Ga3AlN2P2 (space group Amm2)
functional: DFT (PBEsol)
elastic Debye temperature: 510.1 K

Au1 La1 Pd2 (space group R3̄m)
functional: DFT (PBEsol)
elastic Debye temperature: 183.9 K

Ag6 Au2 Cu1 Sn3 (space group C2/m)
functional: PET-OMAD-S (machine-learned potential)
elastic Debye temperature: 160.2 K

Ba1 Cs1 I1 O6 Sr1 (space group R3)
functional: DFT (PBEsol)
elastic Debye temperature: 256.9 K

CdCaTe2 (space group P4/mmm)
functional: DFT-LDA
elastic Debye temperature: 214.4 K

In1 N1 Sc2 (space group R3̄m)
functional: hybrid DFT (HSE06)
elastic Debye temperature: 486.9 K

F3 K1 Li2 (space group Immm)
functional: DFT (PBEsol)
elastic Debye temperature: 476.4 K

Cl3 F1 Nb1 Rb2 (space group Immm)
functional: DFT (PBEsol)
elastic Debye temperature: 222.8 K

Lu1 Nb1 O8 Si2 (space group I4̄)
functional: DFT (PBEsol)
elastic Debye temperature: 621.1 K

SrIrO6I (space group P312)
functional: DFT (PBEsol)
elastic Debye temperature: 357.8 K

Cd3 Mg1 Te5 Zn1 (space group R3m)
functional: DFT (PBEsol)
elastic Debye temperature: 171.8 K

In1 Lu2 Zr1 (space group P4/mmm)
functional: hybrid DFT (HSE06)
elastic Debye temperature: 244.9 K

Cl2 La2 O1 Pb2 S3 (space group Pm)
functional: SevenNet-0+D3(BJ) (machine-learned potential)
elastic Debye temperature: 144.9 K

Al1 In4 Sb5 (space group Imm2)
functional: PET-MAD-S 1.6 (machine-learned potential)
elastic Debye temperature: 206.3 K

Ag1 Cd2 Ga1 Te4 (space group I4̄2m)
functional: DFT (PBEsol)
elastic Debye temperature: 172.1 K

K1 Na2 O3 P1 S1 (space group Cm)
functional: DFT (PBEsol)
elastic Debye temperature: 365.8 K